{"compound": "Ba2ScSbO6", "space_group": "Fm-3m", "system": "gap: HSE06", "method": "the Bethe-Salpeter equation (on r²SCAN's bands)", "S1 exciton binding energy (BSE) [eV]": 0.478, "energy of the lowest singlet exciton relative to the lowest triplet [meV]": 173.8}